DFT results

crystal, space group, system, functional, remark, result
WC, P-6m2, "interstitial He, most stable site, He next to 3 W and 6 C, He taken from He gas", r2SCAN+rVV10 on rescaled r2SCAN geometries, not checked against measurements, solution energy without ZPE correction 5.31 eV; ZPE-corrected solution energy (ZPE from r2SCAN) 5.45 eV
amorphous In-Ga-Zn oxide (In:Ga:Zn = 1:4:1), -, "O atom (bonded to 3 Ga at 1.84 to 1.90 Å), defect-free, quenched sample 8", r2SCAN with semicore states, such values missed their lab check; a learned potential made the glass, C_Q(¹⁷O) 6.27 MHz
a-InGaZnO (In:Ga:Zn = 5:1:6), -, "O atom (bonded to 2 In and 1 Zn; to 3 In and 1 Zn without the defect; 3.26 Å from the defect) at an O vacancy holding one H (charge +1; as H on metal; the missing O was bonded to 3 In; nearest metals In at 2.1 Å, In at 2.3 Å, In at 2.5 Å, Zn at 3.4 Å and In at 3.5 Å)", DFT (r2SCAN), such values missed their lab check; a learned potential made the glass, C_Q(¹⁷O) 0.94 MHz; EFG tensor asymmetry 0.82
bare Co(0001), -, "ordered monolayer of the phosphonic acid C7H9O3P (R-PO(OH)2 → RPO3H* + ½ H2, R = benzyl)", optB88-vdW on rev-vdW-DF2 geometries, "not checked against measurements; a small difference, which magnifies errors", "ΔE per added molecule (3.17 → 3.81 molecules/nm², ΔE < 0 favorable) -2.6 eV; ΔE per added molecule (3.81 → 4.76 molecules/nm², ΔE < 0 favorable) -2.7 eV"
hexagonal La2O3, P-3m1, "Hf on La's site next to interstitial H, charge 0, at a 4-fold site of O, Cs symmetry, local vibrational mode: the 4th highest of 5, mostly of atoms other than the defect's H", DFT (r2SCAN), "its lab check passed, but had no case like this", harmonic wavenumber 618 1/cm
monoclinic ZrO2, No. 14, "N-for-O substitution next to a N-for-O substitution, charge +2, spin 1, on the O site with 3 Zr at a mean 2.09 Å and the O site with 3 Zr at a mean 2.09 Å, about C1 symmetry, nucleus: Zr with 5 O at 2.03 to 2.17 Å and 2 N at 2.23 to 2.38 Å, 2.23 Å from the atom with the most spin", DD-PBE0 on HSE06 geometries, "the ground state is unsure; the sign means little, as η is near 1", quadrupolar coupling constant of ⁹¹Zr 40.6 MHz
hydroxylated (1-102) surface of α-Al2O3 with OH coverages of 4.1 nm⁻² (terminal) and 4.1 nm⁻² (bridging), -, "Cl atom (bonded to Al of the surface; accepting an H bond from O) of reacted HCl (split into Cl (on Al) and H (on O)), θ = 0.82 nm⁻²", PBEsol ΔSCF on r2SCAN+rVV10 geometries, not checked against measurements; other products may be lower, Cl 2p3/2 binding energy shift relative to Cl bonded to H in gas-phase HCl -3.93 eV
inward N diffusion at Pt(111), -, "10.6 N/nm² adlayer (5/cell), weakest-bound atom, subsurface ≤ 2.15 Å deep → 2.15–4.3 Å deep, most stable site of each range, rest on the surface", rev-vdW-DF2 + harmonic transition-state theory, not checked against measurements, decimal logarithm of the rate constant k in reciprocal seconds at 200 °C 1.3; decimal logarithm of the rate constant k in reciprocal seconds at 300 °C 3.4; decimal logarithm of the rate constant k in reciprocal seconds at 400 °C 4.9